With DFT-r2SCAN, we obtain for NbFeP (space group Pnma) a mean Bader charge (Nb) of 1.26 e, a mean Bader charge (Fe) of -0.04 e and a mean Bader charge (P) of -1.23 e.

Calculations on CeRhIn (space group P-62m) with DFT-r2SCAN yield a theoretical band gap of 0.00 eV.

With DFT-r2SCAN, we obtain for CaNi2B2 (space group C2/c) a permittivity at 633 nm (ε1) of -0.73 and a permittivity at 633 nm (ε2) of 15.

With r²SCAN+rVV10, we obtain for CdSnAsP (space group R3m) an interband ε2 (3 eV) of 8.6 and an interband ε2 (5 eV) of 14.